crystal & symmetry & system & theory & result \\
\hline
MgS & F-43m & - & DFT-LDA & polycrystalline shear modulus in the Voigt-Reuss-Hill approximation 18.73 GPa; Young's modulus E in the Hill approximation 51.07 GPa; c11 75.27 GPa; c12 55.64 GPa; c44 28.83 GPa \\
epsilon-ditungsten carbide & - & +2.4% (10-10) biaxial strain & r2SCAN meta-GGA & volume 12.9 Å^3/atom \\